Calculations on a surface Ta atom (bonded to 5 N and H, and to C of the adsorbate; 0.7 Å below the adsorbate-free surface's top heavy atom; one of 2 alike) beside intact adsorbed GaMe3 on uncovered, distorted (100) face of TaN in its cubic phase (surface coverage 0.65 nm⁻²) with RPBE ΔSCF on r2SCAN+rVV10 geometries (remark: its lab check passed, but had no case like this; the thin slab distorts; the surface is metastable, as it has a lower form; the slab is probably too thin, so it may be 0.4 eV off) yield a XPS chemical shift of Ta 4f7/2 from the substrate component of -0.09 eV.
With PBEsol ΔSCF on r2SCAN+rVV10 geometries, we obtain for a Ta atom (in a molecule with no bond to the surface; bonded to 4 N) of intact adsorbed Ta(NtBu)(NEt2)3 on β-Si$_{3}$N$_{4}$(0001) (6.0 NH$_{2}$/nm², 6.0 NH/nm²) (surface coverage 0.67 nm⁻²) (remark: not checked against measurements; less sure for a transition metal in a compound) a core-level Ta 4f7/2 binding-energy shift (relative to Ta bonded to 4 N in gaseous Ta(NtBu)(NEt2)3) of -0.61 eV.